Simulation summary

| formula | symmetry | method | remark | result |
|---|---|---|---|---|
| Lu₂SSe₂ | C2 | GGA-PBEsol | doubtful: it relaxed to a cell whose proportions differ from the given one's by over 8% | mean electron effective mass 0.34 electron masses |
| InAl₅As₃Sb₃ | P3m1 | GGA-PBEsol | - | volume 26.9 Å³ per atom |